r2SCAN run on MgZnO2 (Pmc21) with In on 6.25% of the Zn sites (1.3×10²¹ cm⁻³), ordered alloy, periodic array of neutral dopants, at the undoped r2SCAN lattice, site symmetry m (remark: not checked against measurements) finished: mean bond distance between the indium atom and its first neighbours = 2.083 angstrom, distance from In to its closest neighboring atom = 2.071 angstrom, maximum nearest-neighbour distance of In = 2.101 angstrom, deviation of the indium position from the ideal site = 0.04 angstrom, average first-shell distance around the replaced atom in the undoped lattice = 1.982 angstrom